compound; symmetry; system; method; remark; computed band gap [eV]; lab value
ordered ZnS0.75Se0.25; P3m1, no. 156; at 4.5 GPa; HSE06@PBE; -; 2.98; -
Mg3Ag4In; R-3m, no. 166; -; r²SCAN; -; 0.00; -
ordered CdTe0.75Se0.25; P-43m, no. 215; +1% biaxial strain in the (111) plane, other dimensions held; HSE06; -; 0.96; -
sulfur; P3_221, no. 154; -; GGA-PBE; -; 2.39; S (native sulfur, Fddd): band gap = 2.6 eV (approximate)
InBP2; P-4m2; +4.5% biaxial strain in the (001) plane, other dimensions held; GGA-PBEsol; -; 0.00; -
yttrium oxyselenide; P-3m1, no. 164; -; HSE03; -; 2.97; -
Pb2TiHfO6; I4mm, no. 107; -; r²SCAN; -; 2.63; -
DyY; R-3m, no. 166; -; LDA (VWN); -; 0.00; -
ordered Si0.5Ge0.5; Cm, no. 8; -; GW (G₀W₀@PBEsol); -; 0.92; Si0.5Ge0.5 (alloy, amorphous): optical gap = 1.43 eV (film, hydrogenated a-Si,Ge:H, about 50 at.% Ge, magnetron sputtered, Tauc plot)
CdSn3O4; Cm, no. 8; -; HSE06@PBE; -; 1.48; -
ScPb2SbO6; I4/mmm, no. 139; -; GGA-PBE; -; 2.73; -
Ag3Cd; P63/mmc; +2% uniaxial strain along [11-20]; GGA-PBE; -; 0.00; -
MnFe2Pt; P3m1; on the lattice of MnFe2Co; GGA-PBE; doubtful; 0.00; -
MgCdZn2O4; P3m1, no. 156; -; HSE06@PBE; -; 1.92; -
VPO3; -; freestanding sheet; HSE06; doubtful; 0.64; -
RuCoNi2; Cc, no. 9; -; LDA; -; 0.00; -
KBiTe2; R-3m, no. 166; +0.8% biaxial strain in the (0001) plane; WC; -; 0.95; -
In4NAs3; Pmm2, no. 25; -; GGA-PBE; -; 0.00; -
beta-silicon nitride; -; started as P63/m; HSE06; -; 5.70; Si3N4 (amorphous): band gap = 5.0 eV (approximate value)
GeSc3SbS7; P3m1; -; HSE03; -; 1.21; -
ordered Ge0.25Si0.75O2; Cmmm, no. 65; -; PW91; -; 3.38; -
InScSe3; P6_3/mmc, no. 194; -; LDA; doubtful: the gap is so narrow that the bands may be crossed or inverted; 0.13; -
CdSnCl4; C2/m; on the lattice of PbSnCl4; HSE06; -; 3.87; -
WSSe; -; freestanding sheet, +3.2% biaxial strain in its plane; PW91; -; 1.05; -
Cd2Be2S3Te; P3m1, no. 156; -; LDA; -; 0.00; -
Ba4Zn2AsPBi2; Cm, no. 8; +3% biaxial strain in the (001) plane; GGA-PBEsol; -; 0.24; -
SnSi5; Imm2; at 0.5 GPa; revTPSS; -; 0.26; -
CoNi7Al8; Pmmm; -0.5% biaxial strain in the (001) plane; GGA-PBEsol; -; 0.00; -
zinc sulfate; F-43m, no. 216; -; LDA; -; 4.19; -
ordered In0.25Ga0.75S; P3m1, no. 156; +3% uniaxial strain along [1-100], other dimensions held; LDA; -; 0.93; -
MgSnO2; Imma; Imm2 order; HSE06+D3(BJ); -; 2.63; -
cubic magnesium germanide; -; -; vdW-DF-cx; -; 0.29; band gap = 0.55 eV (cubic)